According to PBEsol on rescaled r2SCAN geometries, a self-supporting film (orientation (112), thickness 2.28 nm) of tetragonal titanium trialuminide (Al$_3$Ti) in I4/mmm (D022 structure, 10 atomic layers) (remark: functionals differ widely on its moments) has a largest atomic magnetic moment of 0.00 μB.